Simulation summary

| formula | space group | system | method | remark | result | experiment |
|---|---|---|---|---|---|---|
| cassiterite (tin(IV) oxide) | - | cobalt atom occupying a tin lattice site, 1/8 substitution | DFT-r2SCAN | - | net spin magnetic moment per cell 1 Bohr magnetons; max. atomic spin moment ms 0.885 Bohr magnetons | - |
| γ′-GaSe | R-3m | - | r²SCAN+D3(BJ) | - | lattice parameter a 3.764 Å; c-axis lattice parameter 24.03 Å; D_calc 5.024 g/cc; mean distance to the closest neighbouring atom 2.441 Å; avg. interlayer spacing 8.011 Å | GaSe (hexagonal (lamellar)): density = 5.01 g/cm³ |
| PdCuAl2 | P4/mmm | neutral copper on the aluminum site, 32-atom supercell | DFT-r2SCAN | - | DOS near EF (about ±0.4 eV) 0.213 states/eV per atom | - |
| CsCl2 (100) surface | I4/mmm | thickness t = 9.4 Å | HSE12s | doubtful: it includes the strain energy of another functional's geometry | specific surface energy 0.20 J/m^2 | - |
| CaAl2Te4 | - | slab model of the (100) surface, film thickness ~12 Å, plane indexed on the ordered lattice, Se replacing the outermost Te atoms | HSE12 | - | E_vac − E_CBM 3.41 eV | - |
| Cu4Cd2SnSiS2Se6 | Cm | - | DFT-r2SCAN | - | average volume per atom 22.6 Å³/atom | - |
| RaSb2O6 | P-31m | - | DFT-PBEsol | - | ΔEf -1.91 eV per atom | - |
| YZrN2 | P4/mmm | titanium atom occupying an yttrium lattice site, 1/8 substitution | DFT (LDA) | - | DOS near EF (about ±0.4 eV) 0.268 states/eV per atom | - |
| VW2TaS8 | P3m1 | neutral oxygen interstitial defect, 36-atom supercell | rVV10 | - | DOS near EF (about ±0.4 eV) 0.313 states/eV per atom; near-EF spin polarization -15.62 %; net spin magnetic moment per cell 2.962 Bohr magnetons; max. atomic spin moment ms 0.808 Bohr magnetons | - |
| B-type scandium sesquioxide | - | chromium atom occupying a scandium lattice site (site 3 of 3), 1/12 substitution | DFT-PBEsol | - | net spin magnetic moment per cell 3 Bohr magnetons; max. atomic spin moment ms 2.458 Bohr magnetons | - |
| VCu2 | - | slab model of the (101) surface, approx. thickness: 10 Å, orientation: {331} (parent cubic basis), substitution: Ni for outermost Cu | DFT-HSE06 | - | DOS near EF (about ±0.2 eV) 0.613 states/eV per atom | - |
| Pd14InSb | P4/mmm | - | r²SCAN+rVV10 | - | DOS near EF (about ±0.4 eV) 1.043 states/eV per atom | - |